Simulation summary

Calculations on an isolated neutral Ti–Cs atom pair (spin treatment: unrestricted, state: lowest found) with scalar-relativistic r²SCAN yield an expectation value of the S² operator with the atoms 0.7 Å apart of 0.75, an expectation value of the S² operator with the atoms 0.8 Å apart of 0.75, an expectation value of the S² operator with the atoms 0.9 Å apart of 0.75, an expectation value of the S² operator with the atoms 1 Å apart of 3.76, an expectation value of the S² operator with the atoms 1.1 Å apart of 3.76 and an expectation value of the S² operator with the atoms 1.2 Å apart of 8.76.

Calculations on an isolated pair of neutral Ar and Cu atoms (lowest electronic state found, spin-unrestricted) with scalar-relativistic r²SCAN yield an expectation value of the S² operator with the atoms 1.8 Å apart of 0.75, an expectation value of the S² operator with the atoms 2 Å apart of 0.75, an expectation value of the S² operator with the atoms 2.2 Å apart of 0.75, an expectation value of the S² operator with the atoms 2.4 Å apart of 0.75, an expectation value of the S² operator with the atoms 2.6 Å apart of 0.75 and an expectation value of the S² operator with the atoms 2.8 Å apart of 0.75.

With scalar-relativistic r²SCAN, we obtain for an isolated pair of neutral Ga and Ag atoms (lowest electronic state found, spin-unrestricted) an expectation value of the S² operator with the atoms 2.2 Å apart of 0.00.

With scalar-relativistic r²SCAN, we obtain for an isolated neutral As–Tc atom pair (spin treatment: unrestricted, state: lowest found) an expectation value of the S² operator with the atoms 1.3 Å apart of 2.01, an expectation value of the S² operator with the atoms 1.4 Å apart of 2.01, an expectation value of the S² operator with the atoms 1.5 Å apart of 2.01, an expectation value of the S² operator with the atoms 1.6 Å apart of 2.01, an expectation value of the S² operator with the atoms 1.8 Å apart of 2.04 and an expectation value of the S² operator with the atoms 2 Å apart of 6.13.

With scalar-relativistic r²SCAN, we obtain for an isolated neutral Ne–Lu atom pair (spin treatment: unrestricted, state: lowest found) an expectation value of the S² operator with the atoms 3.25 Å apart of 0.89.

Calculations on an isolated neutral Fe–Os atom pair (spin treatment: unrestricted, state: lowest found) with scalar-relativistic r²SCAN yield an expectation value of the S² operator with the atoms 0.7 Å apart of 6.03, an expectation value of the S² operator with the atoms 0.8 Å apart of 6.03, an expectation value of the S² operator with the atoms 0.9 Å apart of 6.05, an expectation value of the S² operator with the atoms 1 Å apart of 6.07, an expectation value of the S² operator with the atoms 1.1 Å apart of 2.01 and an expectation value of the S² operator with the atoms 1.2 Å apart of 2.01.

Calculations on an isolated neutral O–Zn atom pair (spin treatment: unrestricted, state: lowest found) with scalar-relativistic r²SCAN yield an expectation value of the S² operator with the atoms 0.125 Å apart of 0.00, an expectation value of the S² operator with the atoms 0.15 Å apart of 0.00, an expectation value of the S² operator with the atoms 0.2 Å apart of 0.00, an expectation value of the S² operator with the atoms 0.25 Å apart of 0.00, an expectation value of the S² operator with the atoms 0.3 Å apart of 0.00 and an expectation value of the S² operator with the atoms 0.35 Å apart of 0.00.

Calculations on an isolated neutral P–Mn atom pair (spin treatment: unrestricted, state: lowest found) with scalar-relativistic r²SCAN yield an expectation value of the S² operator with the atoms 0.2 Å apart of 2.01, an expectation value of the S² operator with the atoms 0.25 Å apart of 0.00, an expectation value of the S² operator with the atoms 0.3 Å apart of 0.00, an expectation value of the S² operator with the atoms 0.35 Å apart of 0.00, an expectation value of the S² operator with the atoms 0.4 Å apart of 0.00 and an expectation value of the S² operator with the atoms 0.45 Å apart of 2.01.

Calculations on an isolated pair of neutral Te atoms (lowest electronic state found, spin-unrestricted) with scalar-relativistic r²SCAN yield an expectation value of the S² operator with the atoms 2.4 Å apart of 2.01.

With scalar-relativistic r²SCAN, we obtain for an isolated neutral H–Ru atom pair (spin treatment: unrestricted, state: lowest found) an expectation value of the S² operator with the atoms 0.6 Å apart of 3.75, an expectation value of the S² operator with the atoms 0.7 Å apart of 3.75, an expectation value of the S² operator with the atoms 0.8 Å apart of 3.75, an expectation value of the S² operator with the atoms 0.9 Å apart of 3.75, an expectation value of the S² operator with the atoms 1 Å apart of 3.75 and an expectation value of the S² operator with the atoms 1.1 Å apart of 3.75.

With scalar-relativistic r²SCAN, we obtain for an isolated pair of neutral Ge and Cs atoms (lowest electronic state found, spin-unrestricted) an expectation value of the S² operator with the atoms 0.3 Å apart of 3.76, an expectation value of the S² operator with the atoms 0.35 Å apart of 0.75, an expectation value of the S² operator with the atoms 0.4 Å apart of 3.75, an expectation value of the S² operator with the atoms 0.45 Å apart of 3.75, an expectation value of the S² operator with the atoms 0.5 Å apart of 1.75 and an expectation value of the S² operator with the atoms 0.6 Å apart of 8.75.

Calculations on an isolated neutral Sr–Lu atom pair (spin treatment: unrestricted, state: lowest found) with scalar-relativistic r²SCAN yield an expectation value of the S² operator with the atoms 1.4 Å apart of 3.76, an expectation value of the S² operator with the atoms 1.5 Å apart of 3.77, an expectation value of the S² operator with the atoms 1.6 Å apart of 3.77, an expectation value of the S² operator with the atoms 1.8 Å apart of 3.77, an expectation value of the S² operator with the atoms 2 Å apart of 3.78 and an expectation value of the S² operator with the atoms 2.2 Å apart of 3.82.

With scalar-relativistic r²SCAN, we obtain for an isolated neutral Mn–Pt atom pair (spin treatment: unrestricted, state: lowest found) an expectation value of the S² operator with the atoms 0.7 Å apart of 3.79, an expectation value of the S² operator with the atoms 0.8 Å apart of 3.79, an expectation value of the S² operator with the atoms 0.9 Å apart of 3.80, an expectation value of the S² operator with the atoms 1 Å apart of 3.80, an expectation value of the S² operator with the atoms 1.1 Å apart of 3.80 and an expectation value of the S² operator with the atoms 1.2 Å apart of 0.75.

With scalar-relativistic r²SCAN, we obtain for an isolated pair of neutral Na and Hf atoms (lowest electronic state found, spin-unrestricted) an expectation value of the S² operator with the atoms 0.25 Å apart of 0.77, an expectation value of the S² operator with the atoms 0.3 Å apart of 0.76, an expectation value of the S² operator with the atoms 0.35 Å apart of 0.75, an expectation value of the S² operator with the atoms 0.4 Å apart of 0.75, an expectation value of the S² operator with the atoms 0.45 Å apart of 0.75 and an expectation value of the S² operator with the atoms 0.5 Å apart of 0.75.

Calculations on an isolated neutral Be–Cl atom pair (spin treatment: unrestricted, state: lowest found) with scalar-relativistic r²SCAN yield an expectation value of the S² operator with the atoms 0.07 Å apart of 3.75, an expectation value of the S² operator with the atoms 0.1 Å apart of 3.75, an expectation value of the S² operator with the atoms 0.125 Å apart of 0.76, an expectation value of the S² operator with the atoms 0.15 Å apart of 0.75, an expectation value of the S² operator with the atoms 0.2 Å apart of 0.75 and an expectation value of the S² operator with the atoms 0.25 Å apart of 0.75.

With scalar-relativistic r²SCAN, we obtain for an isolated neutral O–V atom pair (spin treatment: unrestricted, state: lowest found) an expectation value of the S² operator with the atoms 0.9 Å apart of 3.75, an expectation value of the S² operator with the atoms 1 Å apart of 3.75, an expectation value of the S² operator with the atoms 1.1 Å apart of 3.76, an expectation value of the S² operator with the atoms 1.2 Å apart of 3.76, an expectation value of the S² operator with the atoms 1.3 Å apart of 3.77 and an expectation value of the S² operator with the atoms 1.4 Å apart of 3.78.